DFT results

Compound & Space group & Method & Cell parameter a [angstrom] & Cell parameter along the b axis [angstrom] & Length of lattice vector c [angstrom] \\
\hline
F$_{2}$Li$_{3}$MnO$_{2}$ & No. 65 & GGA-PBEsol & 5.683 & 8.765 & 2.777 \\